Computed values

## aqueous reaction of H3PO4 with Si(NHSiH3)2(NH2)–NH2 (a molecular model of silicon nitride) to cleave the Si–N linkage, 3 further explicit waters, etchant at 1 mol/L, an alternative to the lowest path found, associative path
ωB97M-V/SMD//B3LYP-D4 results
remark: this method missed its lab check; rough, as a constrained structure stands in for a saddle; ωB97M-V's Si-N barriers are far below those from measured etch rates
activation free energy at 25 °C (largest rise from the reactants or any earlier minimum): 23.9 kJ/mol

## gas-phase ion-pair formation e⁻ + SrMe → Sr⁺ + CH3⁻ + e⁻
B2GP-PLYP-D3(BJ)//ωB97X-D3(BJ) results
remark: not checked against measurements
thermochemical threshold at 0 K: 7.06 eV

## monoclinic HfO2 (P21/c), cobalt dopant on a hafnium site, charge -2, spin 3/2, about C1 symmetry, nucleus: O with 2 Hf at 1.97 to 2.06 Å and 1 Co at 2.06 Å, 2.06 Å from the atom with the most spin
DFT-HSE06 results
integrated p spin density inside the atomic PAW sphere: 0.030 electrons

## wurtzite AlN with Mg replacing Al at the 180° domain wall on (10-10), the zigzag inversion boundary IDB*, at -2% biaxial strain across the polar axis, charge -1, one defect per 92 Å² of wall
r²SCAN on r²SCAN+rVV10 geometries results
remark: not checked against measurements; uncorrected for its images' field, which can attract the wall
magnitude of the defect energy difference between the two domains: 0.000 eV

## bond scission in adsorbed AlH3(N(CH3)3) yielding the adsorbates AlH3 and N(CH3)3 on the Ni(111) facet
optB88-vdW//rev-vdW-DF2 results
remark: the same calculation in rev-vdW-DF2 missed its lab check; it probably has a faster way to split; no saddle, and the path may rise further
E_max(proposed path) − E(adsorbed reactant): 1.57 eV
highest energy on the proposed pathway, relative to the vapor-phase reactant: -1.22 eV

## amorphous 2:3:1 indium-gallium-zinc oxide, In atom (neighbours O at 2.07, 2.09, 2.09, 2.16 and 2.32 Å; nearest metal Ga at 3.11 Å; 2.13 Å from the defect) at an O vacancy (charge +1; the missing O was bonded to 1 In and 2 Ga; nearest metals Ga at 1.7 Å, In at 2.1 Å, Ga at 2.6 Å, Ga at 2.6 Å and Ga at 3.4 Å)
HSE06 on r²SCAN geometries results
remark: a learned potential made the glass; this form is never the stable one in HSE06
s-orbital spin population in the atom's PAW sphere: 0.013 electrons
p component of the local spin magnetization in the PAW sphere: 0.016 electrons
local d spin magnetization in the PAW sphere: 0.009 electrons

## Ge_i in a-SiN:H ([H] = 20 at.%), charge 0, mean over cells' lowest sites
DFT-r2SCAN results
remark: the glass is a bond-switching model; the guest binds to a flaw of the glass in some cells
Bader effective charge of Ge, positive for electron loss: 0.84 e
M_tot: 0 Bohr magnetons

## antipolar Pbca HfO2 co-doped with 6.25% La and 6.25% Y on the cation sublattice and charge-compensated by 3.12% vacancies on the O sublattice, stress-free, one quasi-random Hf28La2Y2O62 cell
r²SCAN+rVV10 results
average Bader charge per La atom: 2.14 e
average Bader charge per Hf atom: 2.72 e
average Bader charge per Y atom: 2.25 e
average Bader charge per O atom: -1.37 e

## CH3CH2C(O)CHCHCHCH adsorbate on Co(0001)
rev-vdW-DF2 results
remark: this method missed its lab check
formation energy relative to CH4(g), H2O(g) and H2(g): 5.81 eV

## bare W(110), reaction HfCp(NMe2)3 → C11H22HfN3* + H* (by C-H scission; HfCp(NMe2)3 = (cyclopentadienyl)tris(dimethylamido)hafnium) at a full inhibitor layer of iodoethane (bound by EtI → C2H4* + I* + ½ H2; 2.7 per nm²), less one molecule per cell,, 1.48 nm² cell
r²SCAN+rVV10 results
remark: not checked against measurements; an unconfirmed saddle; the inhibitors move aside, over an unknown barrier; the reference layer relaxed to a lower form
transition-state energy relative to the separated reactants: -0.69 eV
activation barrier relative to the adsorbed state: 0.64 eV
transition-state energy difference between the inhibited and uninhibited surfaces (inhibited − uninhibited, each at its best site): 2.52 eV

## tetragonal (P42/nmc) Hf0.5Zr0.5O2:Gd with Gd at a cation-site fraction of 12.5% and compensating V_O at an O-site fraction of 3.12%, clamped to the polar phase's (111) plane at 0% biaxial strain, in its own lowest orientation, one quasi-random Hf14Zr14Gd4O62 cell
r²SCAN+rVV10 results
remark: not checked against measurements; the tetragonal cell is distorted, and is tetragonal only on average; nearer to cubic than to tetragonal
smallest pseudocubic lattice constant: 5.133 Å
middle pseudocubic lattice parameter: 5.144 Å
max(apc, bpc, cpc): 5.161 Å

## the gas-phase ion-pair formation e⁻ + SbH2(tBu) → SbH(tBu)⁺ (rearranged) + H⁻ + e⁻
ωB97M-V//ωB97X-D3(BJ) results
remark: not checked against measurements
thermochemical threshold at 0 K: 9.56 eV

## bare Cu(111) versus hydroxylated monoclinic ZrO2(-111), with 4.5 bridging OH per nm², initial uptake of dichlorobis(cyclopentadienyl)hafnium with no inhibitor, precursor at 10 Pa
transition-state theory on rev-vdW-DF2//r²SCAN+rVV10 (no better than guessing on published processes) results
remark: this method missed its lab check on sticking probabilities; first steps on ideal surfaces, not a film's selectivity; the limits are for a further step that takes 1 s or no time; this approach missed its lab check on selectivity; uptake on Cu(111) may be too high
lower bound on log10 of the ratio of uptake rates, Cu(111) to ZrO2, at 150 °C: -9.6
lower bound on log10 of the ratio of uptake rates, Cu(111) to ZrO2, at 250 °C: -10.7
lower bound on log10 of the ratio of uptake rates, Cu(111) to ZrO2, at 350 °C: -9.8
maximum log10 ratio of uptake rates, Cu(111) over ZrO2, at 150 °C (upper bound): -2.7
maximum log10 ratio of uptake rates, Cu(111) over ZrO2, at 250 °C (upper bound): 0.3
maximum log10 ratio of uptake rates, Cu(111) over ZrO2, at 350 °C (upper bound): 1.1

## protonolysis reaction SiH(CH3)3(g) + CH3OH(g) → Si(CH3)3(OCH3)(g) + H2(g)
PBE0-D3(BJ)//ωB97X-D3(BJ) results
remark: the same calculation in ωB97M-V missed its lab check on activation energies
activation enthalpy at 298 K relative to the separated reactants on the singlet surface: 132.9 kJ/mol

## hexagonal YCuPb intermetallic (P63mc), r2SCAN structure
LAK results
average Fermi velocity: 5.90 ×10⁵ m/s

## crystalline Si(001) with a nitrided SiO2 overlayer, Si atom (bonded to 3 O at 1.64 Å; 0.0 Å from the defect's centre; 5.9 Å into the amorphous SiO2 from the interface) at a Si dangling bond (backed by three O) (charge 0; spin moment 1 μB; 5.9 Å into the amorphous SiO2 from the interface) in a stack
DFT-HSE06 results
remark: one small model of the interface
ground-state intrinsic atomic orbital (IAO) charge on the silicon atom: 1.37 e

## Cu (fcc) sigma-9 (221)[1-10] symmetric tilt boundary containing Ru, substituting for Cu 2.2 Å from the boundary plane, one solute atom per 0.77 nm²
DFT-r2SCAN results
remark: this method missed its lab check
E_seg vs. substitutional solute in bulk Cu (E_seg < 0: segregation favored): 0.09 eV

## alpha-Ge, defect pair of the hydrogen interstitial and substitutional carbon, in its lowest form at each charge
DD-r²SCAN results
lowest eigenvalue of the elastic dipole tensor in charge state -1, with the Fermi level at the VBM (positive for lattice expansion): -11.9 eV
intermediate principal value of the elastic dipole tensor (positive = expansive) for charge state -1, Fermi level at the VBM: -11.9 eV
largest eigenvalue of the defect force-dipole tensor at charge -1, with the Fermi level at the valence band edge (positive when the defect expands the lattice): 3.4 eV

## tetragonal tungsten silicide W5Si3 (I4/mcm), 0.2 at.% excess Si
r²SCAN + transition-state theory with r²SCAN vibrations results
remark: this method missed its lab check on diffusion in compounds; leaves out a mechanism that could be faster; a lower path may exist
activation energy for net-transport (non-tracer) diffusion of whole formula units in the basal plane at 300 °C: 4.86 eV
base-10 logarithm of the in-plane (basal) formula-unit diffusion coefficient for net, non-tracer transport, in cm²/s, at 100 °C: -67.8
base-10 logarithm of the in-plane (basal) formula-unit diffusion coefficient for net, non-tracer transport, in cm²/s, at 300 °C: -44.8
base-10 logarithm of the in-plane (basal) formula-unit diffusion coefficient for net, non-tracer transport, in cm²/s, at 400 °C: -38.5
frequency factor for net diffusion of entire formula units perpendicular to the c axis (not tracer diffusion): 0.008 cm²/s
activation volume of the effective mass-transport diffusion coefficient of complete formula units, non-tracer, ⊥ c: -0.70 atomic volumes

## bare amorphous InGaZnO4, Cl atom (bonded to O and Zn of the surface) of reacted Cl2 (split into Cl (on Zn) and Cl (on O and Zn)), coverage 0.86 per nm²
r²SCAN+rVV10 results
remark: one small patch, and a learned potential made the glass; other products may be lower
bond length between adsorbate Cl and surface O: 1.69 Å
bond length between adsorbate Cl and surface Zn: 2.46 Å
Δz above the uppermost heavy atom of the adsorbate-free surface: -1.0 Å

## an O vacancy in amorphous In-Ga-Zn oxide (In:Ga:Zn = 2:1:3), 162-atom sample no. 1
HSE06 (relaxed in HSE06) results
remark: a learned potential made the glass; not checked against measurements; the RPA puts such levels lower in energy
defect level +2/0 below EC (positive = below the CBM), with each charge state at its minimum-energy site: -0.63 eV

## aqueous half-reaction [Cu(OH)(H2O)5]²⁺ + e⁻ ⇌ [Cu(OH)(H2O)5]⁺
LC-ωPBE-D3(BJ)/SMD//B3LYP-D4 with no outer waters and a literature proton hydration energy results
remark: the same calculation in ωB97M-V/SMD missed its lab check; the method's mean absolute error on like measurements is 0.44 V; a ligand is largely a radical, so the oxidation state is only formal
standard redox potential (vs. SHE): 2.48 V

## orthorhombic titanium silicide TiSi2 (Cmcm), germanium dopant on a silicon site, the 4c Si site whose nearest neighbor is Si at 2.51 Å
DFT-r2SCAN results
ΔV_rel, 216-site supercell: 2.8 Å^3
shortest defect–Si distance: 2.55 Å
Bader charge of the Ge defect atom: -0.58 e

## a-HfO2/ML-WS2, O atom (bonded to 1 H at 0.96 Å and 3 Hf at 2.17 to 2.61 Å; 1.4 Å into the amorphous HfO2 from the interface) in a stack
HSE06 ΔSCF on HSE06+D3(BJ) geometries results
remark: atoms' shifts narrowly missed their lab check; one small model of the interface
O 1s chemical shift from the average binding energy in the bulk-like region of the amorphous HfO2: 1.23 eV

## cubic tungsten nitride WN (Pm-3m), gold dopant on a tungsten site, rich limits set by the pure elements or spontaneous vacancies, ignoring other compounds
RPBE on r²SCAN geometries results
remark: not checked against measurements
solution energy of Au under W-rich conditions, relative to bulk Au: 4.96 eV
solution energy of Au under N-rich conditions, relative to bulk Au: 4.49 eV

## gas-phase ion-pair formation e⁻ + HfCpF2 → HfF2⁺ + Cp⁻ + e⁻
PBE0-D3(BJ)//ωB97X-D3(BJ) results
remark: not checked against measurements
thermochemical threshold at 0 K: 10.23 eV

## the gas-phase dissociation ZnF(NH2) → ZnF + NH2
PBE0-D3(BJ)//ωB97X-D3(BJ) results
remark: not checked against measurements
bond dissociation energy at 0 K: 3.39 eV

## clean TiN(100) surface, tetrakis(dimethylamido)molybdenum adsorbed, 1.16 nm² cell
optB88-vdW//r²SCAN+rVV10 results
remark: not checked against measurements; crowded by its periodic images
molecular ΔE_ads (negative for binding): -2.83 eV

## In2O3 (amorphous), O atom (bonded to 4 In at 2.10 to 2.53 Å), defect-free, quenched sample 1
r²SCAN with semicore states results
remark: such values missed their lab check; a learned potential made the glass
NQCC C_Q for ¹⁷O: 4.76 MHz

## anti-aligned bilayer HfSe2 under interlayer sliding (initial stacking AbC AcB, final stacking AbC BaC), at -4% biaxial strain, sites lettered from the bottom, anions in capitals
rev-vdW-DF2 results
remark: not checked against measurements; rough, as the gap is nearly or fully closed
shift in the vacuum electrostatic potential step, Δ(V_above − V_below): -31.1 mV
switchable out-of-plane polarization P_2D (half the absolute change in dipole per area): 0.138 pC/m

## H-passivated Si(001)-(2×1) with +3.0% biaxial in-plane strain, neutral C atom on Si's site, 2.51 nm² cell
r²SCAN+rVV10 results
remark: this method missed its lab check
ΔE(9→6), negative when favorable: -0.03 eV

## gaseous Pb(NEtMe)4
PBE0-D3(BJ) results
r_min(Pb–N), centre to ligand: 2.127 Å
maximum centre–ligand Pb–N bond distance: 2.171 Å
IAO net atomic charge on the central lead atom: 1.25 e
Bader charge of the central Pb atom: 1.70 e